Simulation summary

Q: What does HSE06 hybrid DFT give for V_O defect in the interface region of a-Al2O3 on a-InGaZn4O7 (within a-Al2O3, 4.1 Å beyond interface 1, first shell of 3 Al) (remark: one site in one model; one charge is only metastable; the defect moves or rebonds away from this site; not converged with the cell's size; a lower structure may be missing; this method missed its lab check; includes rebonding)?
A: The ε_vert(+1→+2) − E_VBM(a-InGaZn4O7) is 0.73 eV and the configuration-coordinate difference ΔQ between the +2 and +1 charge states is 15.9 amu^½ Å.